formula & symmetry & system & theory & density of states within about 0.2 eV of the Fermi energy [states/eV per atom] \\
\hline
PdNiSi2 (010) surface & P21/m, #11 & 5.1 Å thick layer & PBE & 0.372 \\